DFT results

DFT-r2SCAN gives BaHgS2 (space group Pmc2_1, orthorhombic) a formation energy of -1.39 eV per atom.
DFT-r2SCAN predicts that LaRe6Ge2 (space group P4/mmm, tetragonal) has a formation energy of -0.19 eV per atom.
r2SCAN+D4 predicts that Sb3AsO2S4 (space group P2_1, monoclinic) has a formation energy of -0.62 eV per atom.
DFT-r2SCAN gives WMo3C4 (space group P-6m2, hexagonal) a formation energy of -0.16 eV per atom.